Simulation summary

Task: estimate the HSE06 result for a neutral Sn vacancy (site 2 of 2) in Au4Hf2ZrSn4 [I-42m] (33-atom cell).
Answer: computed energy gap between occupied and unoccupied states 0.172 eV

Q: What does PBEsol give for SrPdCuAsSb [P4/nmm]?
A: The E_f is -0.65 eV per atom.

Task: estimate the PET-OMAD-S+D3(BJ) (machine-learned potential) result for the neutral tellurium vacancy (VTe) in a sheet of ordered MoSe1.5Te0.5 (36-atom host supercell, chemical potentials taken from the elemental phases).
Answer: defect formation enthalpy ΔH_f 2.01 eV

Q: What does r²SCAN give for Li9Mg2CoO3 [P-3m1]?
A: The volume per atom is 13.0 Å³ per atom.

Q: What does PBEsol+D3 give for the (1 0 0) facet of CsO2Cl [Cmcm] (slab thickness = 6.5 Å)?
A: The E_vac − E_VBM is 4.27 eV.

Task: estimate the HSE06 result for ordered Zn0.5Cd0.5O [Cm].
Answer: volume per atom 13.9 Å³ per atom

Q: What does HSE06 give for a substitutional bismuth dopant (BiPt) in fcc platinum (1/27 substitution) (remark: doubtful)?
A: The substitutional energy is -0.35 eV.

Q: What does PBEsol give for the (11-20) facet of BaCeN2 [P63/mmc] (slab thickness = 9.1 Å)?
A: The E_vac − E_VBM is 1.83 eV.